diamond cubic Si (space group Fd-3m), In on Si's site next to interstitial Cr, charge +1, spin 2, about Cs symmetry, nucleus: Si with 4 Si at 2.33 to 2.36 Å, 4.89 Å from the atom with the most spin
functional: HSE06
remark: the isotropic part lacks core polarization
principal ²⁹Si hyperfine value (smallest in size): -6.23 MHz
principal ²⁹Si hyperfine value (middle in size): -6.23 MHz
principal ²⁹Si hyperfine value (largest in size): -8.25 MHz

4H-silicon carbide (space group No. 186), interstitial Rh atom (Rh_i), 4H polytype, charge +2, spin 1/2, about Cs symmetry, nucleus: Si with 4 C at 1.87 to 1.90 Å, 4.02 Å from the atom with the most spin, mean of 2 alike
functional: HSE06
remark: the isotropic part lacks core polarization
principal ²⁹Si hyperfine value (smallest in size): -10.0 MHz
principal ²⁹Si hyperfine value (middle in size): -10.1 MHz
principal ²⁹Si hyperfine value (largest in size): -14.5 MHz